1. Heusler NbCo2Al, (001) in-plane biaxial strain of +0.8%: DFT (r2SCAN) crystal density 7.487 g/cc, average nearest-neighbour interatomic distance 2.578 Å, shortest Nb–neighbor distance in the first coordination shell 2.578 Å, maximum first-shell Nb–neighbour separation r_max 2.578 Å, εzz (z normal to the (001) plane) -0.716 %